Calculations on Sn₄Ni₃ [C2/m, No. 12] with r2SCAN+SOC (remark: not checked against measurements) yield a ħ²ω_p,xx² (along a) of 16.8 eV², a ħ²ω_p,yy² (along b) of 33.0 eV² and a (ħω_p,zz)² of 20.3 eV².